Q: What does r²SCAN give for a (001)-oriented surface of alpha-molybdenum disilicide (15.7 Å film) (remark: doubtful: it includes the strain energy of another functional's geometry)?
A: The E_surf is 2.4 J/m^2.

Task: estimate the GGA-PBEsol result for bromine-site selenium in vacancy-ordered double perovskite cesium tin(IV) bromide (4.17% Se).
Answer: unit-cell edge length a 10.79 Å, mean shortest interatomic distance from the doping site 2.572 Å and change in average atomic volume -0.430 %

Task: estimate the GGA-PBE result for a (11-20)-oriented surface of calcium hydride chloride in P63/mmc (7.7 Å film).
Answer: calculated direct band gap 3.352 eV

Q: What does GGA-PBEsol give for a neutral tin-on-titanium antisite defect in D019 Ti3Sn (24-atom cell)?
A: The DOS near E_F (about ±0.4 eV) is 1.135 states/eV per atom.